First-principles data

(11-20) ordered MgS0.8Te0.2 surface [No. 166], thickness t = 5.7 Å
functional: PBEsol
avg. NN distance r_NN: 2.561 Å
separation of the film's two opposite outermost atomic planes: 4.408 Å
closest atom–atom distance: 2.485 Å

(11-20) CrHf2CN2 surface [No. 156], thickness t = 9.5 Å
functional: PBEsol
avg. NN distance r_NN: 2.059 Å
separation of the film's two opposite outermost atomic planes: 7.863 Å
closest atom–atom distance: 1.846 Å

MoSn2S6 [No. 148], nanosheet, 1 ML
functional: rev-vdW-DF2
remark: doubtful: the cell's symmetry or starting geometry may have kept it from a lower structure
avg. NN distance r_NN: 2.466 Å
out-of-plane distance between the outermost atoms: 2.825 Å

(10-10) NiAs-type vanadium monophosphide surface [No. 194], thickness t = 5.4 Å
functional: PBE
avg. NN distance r_NN: 2.353 Å
separation of the film's two opposite outermost atomic planes: 4.682 Å
closest atom–atom distance: 2.337 Å

(10-10) α-ditantalum carbide surface [No. 164], thickness t = 10.8 Å
functional: PBE
avg. NN distance r_NN: 2.161 Å
separation of the film's two opposite outermost atomic planes: 9.467 Å
closest atom–atom distance: 2.105 Å

YSc2AlN4 [R3m], (11-20) surface, 7.9 Å film
functional: LDA
avg. NN distance r_NN: 2.060 Å
separation of the film's two opposite outermost atomic planes: 6.771 Å
closest atom–atom distance: 1.861 Å

MgZnCl4 [C2/m], sheet, 1 layer
functional: PBE+D3(BJ)
avg. NN distance r_NN: 2.483 Å
out-of-plane distance between the outermost atoms: 2.776 Å
lattice constant a: 3.589 Å
b: 6.209 Å

CdNiCl4 [C2/m], sheet, 2 layers
functional: rVV10
avg. NN distance r_NN: 2.482 Å
out-of-plane distance between the outermost atoms: 8.607 Å
mean interlayer spacing ⟨d⟩: 5.733 Å

Fe2Co, (010) surface slab, ~8 Å thick ({110} of the parent cubic lattice), outermost Fe replaced by Ru
functional: PBEsol
avg. NN distance r_NN: 2.404 Å
out-of-plane distance between the outermost atoms: 7.163 Å
distance from a substituted site to the nearest host atom in the film: 2.426 Å

TiSnTaS6 [R3], sheet, 1 layer
functional: r2SCAN+D3(BJ)
avg. NN distance r_NN: 2.426 Å
out-of-plane distance between the outermost atoms: 2.823 Å
lattice constant a: 6.194 Å

AgInS2 [Pna21], (010) surface, 4.1 Å film
functional: r2SCAN
avg. NN distance r_NN: 2.406 Å
separation of the film's two opposite outermost atomic planes: 3.078 Å
closest atom–atom distance: 2.385 Å

WMoN [R3m], (11-20) surface, 4.3 Å film
functional: PBEsol
avg. NN distance r_NN: 1.982 Å
separation of the film's two opposite outermost atomic planes: 3.244 Å
closest atom–atom distance: 1.937 Å

(001) NaCl-type cadmium(II) selenide surface, thickness t = 14.3 Å
functional: PBE
avg. NN distance r_NN: 2.816 Å
separation of the film's two opposite outermost atomic planes: 11.65 Å
closest atom–atom distance: 2.762 Å

(10-10) wurtzite aluminium nitride surface [No. 186], thickness t = 16.3 Å
functional: PBE
avg. NN distance r_NN: 1.866 Å
separation of the film's two opposite outermost atomic planes: 14.35 Å
closest atom–atom distance: 1.775 Å

(010) MnP-type platinum monogermanide surface, thickness t = 3.7 Å
functional: PBEsol
avg. NN distance r_NN: 2.534 Å
separation of the film's two opposite outermost atomic planes: 2.853 Å
closest atom–atom distance: 2.534 Å

VS2 (vanadium(IV) sulfide) [No. 164], nanosheet, 2 monolayers
functional: PBE+D3(BJ)
avg. NN distance r_NN: 2.332 Å
out-of-plane distance between the outermost atoms: 8.582 Å
mean interlayer spacing ⟨d⟩: 5.622 Å

(100) PbFCl-type SrFCl surface, thickness t = 4.2 Å
functional: PBE
avg. NN distance r_NN: 2.583 Å
separation of the film's two opposite outermost atomic planes: 3.158 Å
closest atom–atom distance: 2.422 Å

(110) rock salt strontium monotelluride surface [No. 225], thickness t = 4.7 Å
functional: PBEsol
avg. NN distance r_NN: 3.139 Å
separation of the film's two opposite outermost atomic planes: 2.559 Å
closest atom–atom distance: 3.139 Å

(010) orthorhombic iron tetraboride surface, thickness t = 10.5 Å
functional: PBEsol
remark: doubtful
avg. NN distance r_NN: 1.739 Å
separation of the film's two opposite outermost atomic planes: 9.936 Å
closest atom–atom distance: 1.630 Å

(001) Ni3Sn2Bi2 surface [No. 12], thickness t = 15.6 Å
functional: PBEsol
avg. NN distance r_NN: 2.587 Å
separation of the film's two opposite outermost atomic planes: 13.91 Å
closest atom–atom distance: 2.434 Å

KSbSe2 [P2/c], (001) surface, 12.5 Å film
functional: PBE
avg. NN distance r_NN: 2.762 Å
separation of the film's two opposite outermost atomic planes: 9.874 Å
closest atom–atom distance: 2.513 Å

(11-20) LiNbO3-type magnesium metasilicate surface, thickness t = 9.7 Å
functional: r2SCAN
avg. NN distance r_NN: 1.731 Å
separation of the film's two opposite outermost atomic planes: 9.172 Å
closest atom–atom distance: 1.595 Å

ordered Ga0.5Al0.5Te [No. 156], nanosheet, 2 monolayers
functional: PBE+D3(BJ)
avg. NN distance r_NN: 2.583 Å
out-of-plane distance between the outermost atoms: 13.43 Å
mean interlayer spacing ⟨d⟩: 8.370 Å

(010) BaNCSCl surface [No. 11], thickness t = 4.6 Å
functional: PBEsol
avg. NN distance r_NN: 1.941 Å
separation of the film's two opposite outermost atomic planes: 3.995 Å
closest atom–atom distance: 1.180 Å

Ga3As2Sb [Imm2], (010) surface, 18.8 Å film
functional: PBE
avg. NN distance r_NN: 2.526 Å
separation of the film's two opposite outermost atomic planes: 17.23 Å
closest atom–atom distance: 2.495 Å

(11-20) BeTiB surface [No. 187], thickness t = 8.2 Å
functional: PBE
avg. NN distance r_NN: 2.012 Å
separation of the film's two opposite outermost atomic planes: 6.716 Å
closest atom–atom distance: 1.814 Å

CaRuO3 (calcium ruthenium trioxide) [No. 62], (100) surface, thickness t = 5.5 Å
functional: PBEsol
avg. NN distance r_NN: 1.987 Å
separation of the film's two opposite outermost atomic planes: 4.932 Å
closest atom–atom distance: 1.865 Å

(11-20) MgPb surface [No. 166], thickness t = 7.1 Å
functional: PBE
avg. NN distance r_NN: 3.018 Å
separation of the film's two opposite outermost atomic planes: 5.019 Å
closest atom–atom distance: 3.004 Å

(010) ordered Hf0.5Ti0.5S2 surface [No. 7], thickness t = 18.6 Å
functional: r2SCAN
avg. NN distance r_NN: 2.406 Å
separation of the film's two opposite outermost atomic planes: 18.27 Å
closest atom–atom distance: 2.294 Å

Ca2ZnSn [Amm2], (010) surface, 8.7 Å film
functional: PBE
avg. NN distance r_NN: 2.932 Å
separation of the film's two opposite outermost atomic planes: 6.559 Å
closest atom–atom distance: 2.644 Å

MnFeSe2 [P-3m1], (11-20) surface, 3.8 Å film
functional: PBE
avg. NN distance r_NN: 2.514 Å
separation of the film's two opposite outermost atomic planes: 2.812 Å
closest atom–atom distance: 2.487 Å

MgSiAs2 (magnesium silicon arsenide) [No. 33], (010) surface, thickness t = 4.2 Å
functional: PBE
avg. NN distance r_NN: 2.359 Å
separation of the film's two opposite outermost atomic planes: 3.143 Å
closest atom–atom distance: 2.257 Å